{"formula": "Zr2AuGa3", "sg": "R-3m", "case": "+1.2% biaxial strain in the (11-20) plane", "xc": "DFT-r2SCAN", "D(E) averaged from about 0.2 eV below to about 0.2 eV above EF [states/eV per atom]": 0.497, "E_strain [meV per atom]": 3.966, "average in-plane normal stress (+ tensile, − compressive) [GPa]": 3.041}